First-principles data

Hf5NbB4 (space group P4/m) / LDA (remark: doubtful: it includes the strain energy of another functional's geometry) / energy of mixing from Nb3B2 and Hf3B2 in the P4/mbm structure -6.660 meV/atom